1. gas-phase reaction Al(CH3CH(CH2)CH3)2(MeCp) → Al(CH3CH(CH2)CH3)2 + MeCp: rev-vdW-DF2//PBE0-D3(BJ) (remark: not checked against measurements) molar enthalpy of reaction at 298 K 307.8 kJ mol⁻¹
2. the gas-phase reaction AlClF2 → AlClF + F: ωB97M-V//PBE0-D3(BJ) (remark: not checked against measurements) molar enthalpy of reaction at 298 K 643.4 kJ mol⁻¹
3. homogeneous gas-phase protolytic reaction between TiF$_4$ and HCOOH producing Ti(HCOO)F$_3$ and HF: r2SCAN-D4//ωB97X-D3(BJ) (remark: the same calculation in ωB97M-V missed its lab check on transition metals' reaction enthalpies) enthalpy change from reactants to products at 298 K 38.2 kJ mol⁻¹
4. gas-phase ligand-exchange reaction Al(CH$_3$)$_3$ + AlI$_3$ → Al(CH$_3$)$_2$I + Al(CH$_3$)I$_2$: r2SCAN-D4//ωB97X-D3(BJ) (remark: not checked against measurements) enthalpy change from reactants to products at 298 K -30.8 kJ mol⁻¹
5. the gas-phase reaction cyclo[CH2CH2CH2CH2CH2CH2CH2CH2] → cyclo[CH2CH2CH2CH2CH2CH2CH2CH] + H: optB88-vdW//PBE0-D3(BJ) molar enthalpy of reaction at 298 K 381.5 kJ mol⁻¹
6. the gas-phase reaction Mo(N(CH3)2)4 → Mo(N(CH3)2)3 + N(CH3)2: PBE0-D3(BJ) (remark: not checked against measurements) molar enthalpy of reaction at 298 K 272.7 kJ mol⁻¹, reaction entropy change, ΔS$_r$, at 298 K and 1 bar 219 J/(mol K)
7. gas-phase reaction AlMe2(vinyl) → AlHMe2 + C2H2: r2SCAN-D4//PBE0-D3(BJ) (remark: not checked against measurements) reaction enthalpy change, ΔH$_{rxn}$ (298 K) 196.0 kJ mol⁻¹
8. gas-phase reaction Ti(tBu)Cl3 → TiHCl3 + Me2C=CH2: r2SCAN-D4//PBE0-D3(BJ) (remark: not checked against measurements) reaction enthalpy change, ΔH$_{rxn}$ (298 K) 140.3 kJ mol⁻¹
9. gas-phase reaction Zr(tBu)(NMe2)3 → ZrH(NMe2)3 + Me2C=CH2: ωB97M-V//PBE0-D3(BJ) (remark: not checked against measurements) reaction enthalpy change, ΔH$_{rxn}$ (298 K) 86.1 kJ mol⁻¹, ΔG$_r$ at 298 K and 1 bar 33 kJ mol⁻¹, ΔG$_r$ at 500 K and 1 bar -5 kJ mol⁻¹, ΔG$_r$ at 700 K and 1 bar -43 kJ mol⁻¹
10. gas-phase reaction Si(OCH3)3(CH2CH2CH3) + cyclo[OSiH2OSiH2OSiH2] → Si(OCH3)2(CH2CH2CH3)(OSiH2OSiH2OSiH2OCH3), second reactant: a molecular model of a siloxane ring of three Si; surface modeled: silica: r2SCAN-D4//ωB97X-D3(BJ) (remark: not checked against measurements) enthalpy change from reactants to products at 298 K -56.1 kJ mol⁻¹
11. gas-phase reaction Al(iPr-amd)Cl2 → AlHCl2 + CH3CH(CH3)NC(CH3)NC(CH3)CH3, iPr-amd: N,N'-diisopropylacetamidinate: rev-vdW-DF2//PBE0-D3(BJ) (remark: not checked against measurements) molar enthalpy of reaction at 298 K 287.9 kJ mol⁻¹
12. gas-phase reaction Cu(hfac)(cod) → Cu(cod) + hfac, cod: 1,5-cyclooctadiene, hfac: hexafluoroacetylacetonate: RPBE//PBE0-D3(BJ) (remark: not checked against measurements) molar enthalpy of reaction at 298 K 429.8 kJ mol⁻¹